Calculated properties

Hf2GeSiO8 [I-4] by LDA (remark: doubtful: it includes the strain energy of another functional's geometry) => ΔE_f -3.22 eV atom⁻¹
Pb2CaNBi [P4/mmm] by GGA-PBEsol => ΔE_f -0.15 eV atom⁻¹
Pd5Pt2Fe2 [C2/m], magnetic ordering: ferromagnetic by r²SCAN (remark: doubtful: it includes the strain energy of another functional's geometry) => ΔE_f -0.16 eV atom⁻¹
In3GaSe3S [Cm] by MACE-MPA-0+D3(BJ) (machine-learned potential) => ΔE_f -0.54 eV atom⁻¹
Ni2CaO4 [P2/c] by PBE+U => ΔE_f -1.69 eV atom⁻¹
In2Al3P3S3 [Pmm2] by r²SCAN => ΔE_f -0.76 eV atom⁻¹
Ga2Ni [P4/mmm] by SCAN (remark: doubtful: it includes the strain energy of another functional's geometry) => ΔE_f -0.30 eV atom⁻¹
Ni2CoV2Si4 [P3m1] by vdW-DF-cx => ΔE_f -0.22 eV atom⁻¹